First-principles data

Calculations on the reaction MoCl3* → MoCl2* + Cl* on Si-terminated hexagonal MoSi2(10-11) with harmonic transition-state theory on optB88-vdW//rev-vdW-DF2 (remark: the same calculation in rev-vdW-DF2 missed its lab check on barriers; a bond is so stretched that an adsorbate may be little more than its pieces; no saddle, as the path falls straight to the products) yield a log10 of the backward rate constant in s⁻¹ (300 °C, per site at unit coverages) of 5.6.
With DFT (LDA), we obtain for P42/nmc tetragonal HfO2:(Sc,F), Sc on 3.12% of cation sites, F on 1.56% of anion sites (stress-free, one quasi-random Hf31ScO63F cell) (remark: the same calculation in r2SCAN+rVV10 missed its lab check) an energy relative to the polar Pca21 phase of 70.5 meV per formula unit.